First-principles data

1. Co3NbTi4 in Pmmm, No. 47: DFT (r2SCAN) wavelength (dip in reflectance) 470 nm, reflectance (dip in reflectance) 56 %
2. SnBaTe2F in P4/nmm, No. 129: r²SCAN+rVV10 wavelength (dip in reflectance) 600 nm, reflectance (dip in reflectance) 35 %
3. AlSc3B4 in Pmmm, No. 47: DFT (r2SCAN) wavelength (dip in reflectance) 580 nm, reflectance (dip in reflectance) 41 %
4. ZnAuPdSc in F-43m, No. 216: DFT (r2SCAN) wavelength (dip in reflectance) 540 nm, reflectance (dip in reflectance) 31 %